Calculations on cyclo[CH2CHCHCH2CHCHCHCH] adsorbed on Al/Cu-terminated θ-CuAl2(101) with rev-vdW-DF2 (remark: this method missed its lab check on binding energies; the surface itself rearranges) yield a harmonic free energy of adsorption at 10 Pa (200 °C) of 0.31 eV, a harmonic free energy of adsorption at 10 Pa (300 °C) of 0.61 eV and a harmonic free energy of adsorption at 10 Pa (400 °C) of 0.90 eV. With RPBE//rev-vdW-DF2, we obtain for [Al(N(CH₃)₂)2F] adsorbed on the RuAl(110) slab with both Al and Ru in its terminating layer (remark: the same calculation in rev-vdW-DF2 missed its lab check on binding energies) a harmonic free energy of adsorption at 10 Pa (200 °C) of 0.37 eV, a harmonic free energy of adsorption at 10 Pa (300 °C) of 0.68 eV and a harmonic free energy of adsorption at 10 Pa (400 °C) of 1.00 eV. With r2SCAN+rVV10//rev-vdW-DF2, we obtain for Al(Me-amd)(C₂H₅)₂ adsorbed on Al/Co-terminated CoAl(110) (Me-amd: N,N'-dimethylacetamidinate) (remark: the same calculation in rev-vdW-DF2 missed its lab check on binding energies; the slab's lower magnetic state isn't used) a harmonic free energy of adsorption at 10 Pa (300 °C) of -0.20 eV and a harmonic free energy of adsorption at 10 Pa (400 °C) of 0.15 eV. Calculations on Al(CH₃)F₂ adsorbate on Ni₂Al₃(101̄1), Al-terminated with rev-vdW-DF2 (remark: this method missed its lab check on binding energies) yield a harmonic free energy of adsorption at 10 Pa (200 °C) of -0.99 eV, a harmonic free energy of adsorption at 10 Pa (300 °C) of -0.72 eV and a harmonic free energy of adsorption at 10 Pa (400 °C) of -0.46 eV. Calculations on PF3 adsorbed on Rh(100) with RPBE//rev-vdW-DF2 (remark: the same calculation in rev-vdW-DF2 missed its lab check on binding energies) yield a harmonic free energy of adsorption at 10 Pa (200 °C) of 0.00 eV, a harmonic free energy of adsorption at 10 Pa (300 °C) of 0.25 eV and a harmonic free energy of adsorption at 10 Pa (400 °C) of 0.49 eV. Calculations on Al(N(CH3)2)Br2 adsorbed on Al-terminated D023-ZrAl3(110) with optB88-vdW//rev-vdW-DF2 (remark: the same calculation in rev-vdW-DF2 missed its lab check on binding energies) yield a harmonic free energy of adsorption at 10 Pa (200 °C) of -1.31 eV, a harmonic free energy of adsorption at 10 Pa (300 °C) of -1.02 eV and a harmonic free energy of adsorption at 10 Pa (400 °C) of -0.73 eV. With rev-vdW-DF2, we obtain for the SiCl₃F adsorbate on a Ni/Si-terminated NiSi(010) slab (bulk axes b < a < c) (remark: this method missed its lab check on binding energies) a harmonic free energy of adsorption at 10 Pa (200 °C) of 0.83 eV, a harmonic free energy of adsorption at 10 Pa (300 °C) of 1.07 eV and a harmonic free energy of adsorption at 10 Pa (400 °C) of 1.30 eV. With optB88-vdW//rev-vdW-DF2, we obtain for CH₂CHNH₂ adsorbed on CoSi₂(110) exposing both Co and Si atoms (remark: the same calculation in rev-vdW-DF2 missed its lab check on binding energies) a harmonic free energy of adsorption at 10 Pa (200 °C) of -0.13 eV, a harmonic free energy of adsorption at 10 Pa (300 °C) of 0.16 eV and a harmonic free energy of adsorption at 10 Pa (400 °C) of 0.45 eV. Calculations on CHCNH2 adsorbed on Al/Cu-terminated η2-CuAl(001) (axes b < c < a) with r2SCAN+rVV10//rev-vdW-DF2 (remark: the same calculation in rev-vdW-DF2 missed its lab check on binding energies) yield a harmonic free energy of adsorption at 10 Pa (200 °C) of -1.26 eV, a harmonic free energy of adsorption at 10 Pa (300 °C) of -0.98 eV and a harmonic free energy of adsorption at 10 Pa (400 °C) of -0.70 eV. Calculations on CO₂ adsorbed on Ti₅Si₃(0001) exposing both Si and Ti atoms with RPBE//rev-vdW-DF2 (remark: the same calculation in rev-vdW-DF2 missed its lab check on binding energies; the program warned about an electronic state) yield a harmonic free energy of adsorption at 10 Pa (200 °C) of -0.28 eV, a harmonic free energy of adsorption at 10 Pa (300 °C) of -0.04 eV and a harmonic free energy of adsorption at 10 Pa (400 °C) of 0.21 eV. With r2SCAN+rVV10//rev-vdW-DF2, we obtain for Ir(EtCp)(cod) adsorbed on Ir(100) (cod: 1,5-cyclooctadiene) (remark: the same calculation in rev-vdW-DF2 missed its lab check on binding energies) a harmonic free energy of adsorption at 10 Pa (200 °C) of -0.84 eV, a harmonic free energy of adsorption at 10 Pa (300 °C) of -0.55 eV and a harmonic free energy of adsorption at 10 Pa (400 °C) of -0.26 eV. With optB88-vdW//rev-vdW-DF2, we obtain for the AlHF₂/Pt(111) adsorption system (remark: the same calculation in rev-vdW-DF2 missed its lab check on binding energies) a harmonic free energy of adsorption at 10 Pa (200 °C) of 0.19 eV, a harmonic free energy of adsorption at 10 Pa (300 °C) of 0.42 eV and a harmonic free energy of adsorption at 10 Pa (400 °C) of 0.65 eV.